DFT results

[HSE06 hybrid DFT] ZnPb2Sn2Te5 (space group Imm2): atomic volume = 31.9 Å³/atom
[r²SCAN-L] Sr2CdSi (space group Amm2): mean density of states in a window of roughly ±0.2 eV centred on E_F = 0.700 states/eV per atom, ⟨v_F⟩ = 2.260 10⁵ m/s
[AM05] CaBiS2Cl (space group C2/m): enthalpy of formation = -1.27 eV per atom
[evGW0@r²SCAN] h-boron nitride (space group P6_3/mmc), +1.2% [1-100] uniaxial strain: theoretical VBM–CBM gap = 6.05 eV [lab value: unstrained BN (hexagonal, P63/mmc): band gap 6.4 eV (approximate)]